Computed values

At the DFT (r2SCAN) level, RuSiZr (#189) (+4.5% uniaxial strain along [11-20], other dimensions held) shows an index of refraction at 193 nm of 1.968 and a k (193 nm) of 1.912.
At the DFT (r2SCAN) level, AuCl6CuK2 (#139) shows an index of refraction at 193 nm of 1.662 and a k (193 nm) of 0.223.